| Formula | System | Theory | Remark | Result |
|---|---|---|---|---|
| α-cristobalite SiO2(101) with 4.9 single silanols per nm² | reaction O-H* + RuCpEt(CO)2 → O-Ru(C5H5)(CO)2* + C2H6 (first ligand exchange), 1.63 nm² cell | r2SCAN+rVV10 | not checked against measurements | adsorption energy of the reactant before it reacts (negative values mean binding) -0.73 eV; ΔE_rxn from the separated reactants to the separated products -0.67 eV; reaction energy at the most stable site found, from separated reactants to separated products -0.78 eV; reaction energy ΔE, separated reactants → adsorbed products (before desorption) -0.89 eV; energy cost of desorbing the gaseous product from the surface 0.22 eV |
| stepped Si(001)-(2×1) with nonrebonded SB steps, H-terminated except at the reaction site | reaction SiH3Cl(g) → SiH2Cl* + H* (dissociative adsorption) at two neighbouring atoms of a step's edge (bare Si and bare Si), 4.73 nm² cell | r2SCAN+rVV10 | not checked against measurements | adsorption energy of the reactant before it reacts (negative values mean binding) -0.29 eV; ΔE_rxn from the separated reactants to the product -2.37 eV |